With rev-vdW-DF2, we obtain for WTiS₂Se₂ (space group P-6m2) a mean atomic volume of 19.7 Å^3/atom.

With MGGAC, we obtain for Cd₂In₃MnS₈ (space group R-3m) a net magnetization of 0.29 μB/atom.

Calculations on TaMo₃ (space group Fm-3m) with SCAN yield a DOS near E_F (about ±0.2 eV) of 0.469 states/eV per atom and a mean magnitude of the group velocity on the Fermi surface of 7.574 10⁵ m/s.

With DFT-r2SCAN, we obtain for Ir₃AgCu₄ (space group Cm) (-1% biaxial strain in the (001) plane) a longest Cu bond length in the first coordination shell of 2.737 Å and a strain perpendicular to the (001) plane of 1.153 %.

With DFT-PBEsol, we obtain for Zr4C2NO (space group P2/m) a DOS near E_F (about ±0.4 eV) of 0.277 states/eV per atom and a ΔE relative to the Cmmm configuration of -12.01 meV/atom.

With DFT-r2SCAN, we obtain for Lu₆TaO₁₂ (space group R-3) (-3% biaxial strain in the (0001) plane) a strain perpendicular to the (0001) plane of 2.221 %.

With PBEsol+D3, we obtain for Rb2SBr4 (space group I4/mmm) a hole effective mass (harmonic mean over directions) of 4.707 m0.

Calculations on Pt₂NiSi₃ (space group R3m) (-2% biaxial strain in the (11-20) plane) with HISS yield a mean atomic volume of 14.8 Å^3/atom.